First-principles data

* tetragonal Co1 Cu1 Fe1 S4 Tl2 in #93: HSE06+D3 atomic volume 22.2 Å3/atom
* CaAl2Si2-type BaCd2As2 in P-3m1: r²SCAN+rVV10 net magnetic moment μ 0.00 μB per atom
* orthorhombic Cs-Sr-Mg-Bi compound Cs2SrMgBi2 in #49: DFT (PBE) ρ 4.85 g cm⁻³, energy relative to competing phases 16 meV/atom, E_coh per atom 2.19 eV/atom
* trigonal C3 Cl1 N1 O4 in #156: r²SCAN+D4 E_form -0.79 eV/atom
* rock-salt NaH: r2SCAN meta-GGA shear modulus G 21.7 GPa, modulus of elasticity in tension 50 GPa
* monoclinic silver magnesium aluminum sulfide (Ag3Mg8Al3S14) in #12: HSEsol calculated smallest direct band-gap energy E_g,dir 1.79 eV, ρ 3.63 g cm⁻³, energy relative to competing phases 63 meV/atom
* cubic Lu-Pt-Al compound LuPt2Al in #225: DFT (PBE) atomic volume 17.6 Å3/atom
* orthorhombic magnesium tin nitride (MgSnN2) in #31: r²SCANh net magnetic moment μ 0.00 μB per atom
* hexagonal As1 C1 V3 in #194: a learned potential, which relaxed it where DFT didn't MLIP-relaxed volume 12.35 Å3/atom, formation energy after relaxation with a machine-learned potential only -0.244 eV/atom, energy above the hull after geometry optimization with a machine-learning force field alone 331 meV/atom
* tetragonal nickel palladium hydride (Ni3Pd4H2) in #119: r2SCAN meta-GGA E_form 0.00 eV/atom
* orthorhombic Cl2 F5 La1 Pb2 in #44: r²SCANh calculated VBM–CBM gap 5.13 eV
* tetragonal Mn-Hg compound MnHg in #123: r2SCAN meta-GGA net magnetic moment μ 0.00 μB per atom